The C-Ca pair (C_N–Ca_Ga) in wurtzite GaN (P6_3mc) was studied in HSE06 (remark: C_N–Ca_Ga(+4) may not be converged; the host may rearrange around C_N(+3)), where its binding energy E_b (positive means attraction) for (C_N–Ca_Ga)^{+4} from C_N^{+3} + Ca_Ga^{+1} equals 3.54 eV.
The Be-vacancy pair (Be_B–V_B) in hexagonal BN was studied in HSE06 (remark: Be_B–v_B(-4) may not be converged; Be_B–v_B can rearrange into a lower defect; v_B(-3) may not be converged; v_B can rearrange into a lower defect), where its binding energy E_b (positive means attraction) for (Be_B–V_B)^{-4} from Be_B^{-1} + V_B^{-3} equals -1.49 eV.
The C-O pair (C_Si–O_i) in alpha-quartz SiO2 was studied in HSE06, where its binding energy E_b (positive means attraction) for (C_Si–O_i)^{+1} from C_Si^{0} + O_i^{+1} equals 1.77 eV and its binding energy E_b (positive means attraction) for (C_Si–O_i)^{0} from C_Si^{0} + O_i^{0} equals 1.16 eV.
The Sr-Sr pair (Sr_Hf–Sr_Hf) in monoclinic HfO2 (P2_1/c) was studied in r²SCAN, where its binding energy E_b (positive means attraction) for (Sr_Hf–Sr_Hf)^{-4} from Sr_Hf^{-2} + Sr_Hf^{-2} equals -0.67 eV.
La on Hf's site next to Ti on Hf's site in HfZrO4 (Pc) (an ordered alloy) was studied in r²SCAN (remark: the host may rearrange around La_Hf–Ti_Hf(+1); the host may rearrange around La_Hf(+1)), where its binding energy E_b (positive means attraction) for (La_Hf–Ti_Hf)^{+1} from La_Hf^{+1} + Ti_Hf^{0} equals 0.29 eV.
Ge on Ga's site next to interstitial O in beta-Ga2O3 (C2/m) was studied in PBE0, where its binding energy E_b (positive means attraction) for (Ge_Ga–O_i)^{+2} from Ge_Ga^{+1} + O_i^{+1} equals -0.61 eV, its binding energy E_b (positive means attraction) for (Ge_Ga–O_i)^{+1} from Ge_Ga^{+1} + O_i^{0} equals -0.02 eV and its binding energy E_b (positive means attraction) for (Ge_Ga–O_i)^{-1} from Ge_Ga^{+1} + O_i^{-2} equals 1.21 eV.
Within HSE06, the Hf-Sn pair (Hf_In–Sn_Ga) in InGaZnO4 (P2/m) (atomically ordered alloy) (remark: Hf_In–Sn_Ga(+2) can rearrange into a lower defect) is found to have a binding energy E_b (positive means attraction) for (Hf_In–Sn_Ga)^{+2} from Hf_In^{+1} + Sn_Ga^{+1} of -0.10 eV.
Within HSE06, Te on Sb's site next to interstitial H in zinc-blende GaSb (F-43m) (remark: the host may rearrange around Te_Sb–H_i(0); the host may rearrange around H_i(-1)) is found to have a binding energy E_b (positive means attraction) for (Te_Sb–H_i)^{0} from Te_Sb^{+1} + H_i^{-1} of 0.73 eV.
Within HSE06, the Hf-vacancy pair (Hf_In–V_In) in bixbyite In2O3 (Ia-3) (remark: the host may rearrange around Hf_In–v_In(+1)) is found to have a binding energy E_b (positive means attraction) for E_F = E_v + E_g/2 of 0.53 eV.
Within HSE06, the C-H pair (C_Si–H_i) in Si-I is found to have a binding energy E_b (positive means attraction) for (C_Si–H_i)^{+1} from C_Si^{0} + H_i^{+1} of 0.45 eV, a binding energy E_b (positive means attraction) for (C_Si–H_i)^{0} from C_Si^{0} + H_i^{0} of 1.17 eV and a binding energy E_b (positive means attraction) for (C_Si–H_i)^{-1} from C_Si^{0} + H_i^{-1} of 0.70 eV.
The Be-N pair (Be_Si–N_C) in 4H-SiC was studied in HSE06, where its binding energy E_b (positive means attraction) for p-type limit, E_F = E_v equals 0.82 eV, its binding energy E_b (positive means attraction) for E_F = E_v + E_g/2 equals 1.81 eV, its binding energy E_b (positive means attraction) for n-type limit, E_F = E_c equals 1.81 eV and its binding energy E_b (positive means attraction) for neutral pair from neutral constituents equals 3.96 eV.
The Al–vacancy pair (Al_Ge–V_Ge) in diamond-cubic Ge (Fd-3m) was studied in HSE06, where its binding energy E_b (positive means attraction) for n-type limit, E_F = E_c equals 0.47 eV.
The Cl-Cl pair (Cl_O–Cl_O) in cuprite (Cu2O) was studied in HSE06 (remark: the host may rearrange around Cl_O(-1)), where its binding energy E_b (positive means attraction) for (Cl_O–Cl_O)^{0} from Cl_O^{-1} + Cl_O^{+1} equals 1.31 eV, its binding energy E_b (positive means attraction) for (Cl_O–Cl_O)^{-1} from Cl_O^{-1} + Cl_O^{0} equals 1.43 eV and its binding energy E_b (positive means attraction) for (Cl_O–Cl_O)^{-2} from Cl_O^{-1} + Cl_O^{-1} equals 0.75 eV.
The C-Ti pair (C_O–Ti_Zr) in monoclinic ZrO2 (P2_1/c) was studied in HSE06 (remark: some electrons of C_O–Ti_Zr(-3) may be the host's own), where its binding energy E_b (positive means attraction) for n-type limit, E_F = E_c equals -0.61 eV.
Within r²SCAN, a vacancy of F next to interstitial H in CaF2 (Fm-3m) (remark: the atom fills the vacancy) is found to have a binding energy E_b (positive means attraction) for (V_F–H_i)^{0} from V_F^{+1} + H_i^{-1} of 2.32 eV.
Al on Mg's site next to N on O's site in MgO (Fm-3m) was studied in HSE06, where its binding energy E_b (positive means attraction) for (Al_Mg–N_O)^{+2} from Al_Mg^{+1} + N_O^{+1} equals -0.32 eV, its binding energy E_b (positive means attraction) for (Al_Mg–N_O)^{+1} from Al_Mg^{+1} + N_O^{0} equals 0.21 eV and its binding energy E_b (positive means attraction) for (Al_Mg–N_O)^{0} from Al_Mg^{+1} + N_O^{-1} equals 0.88 eV.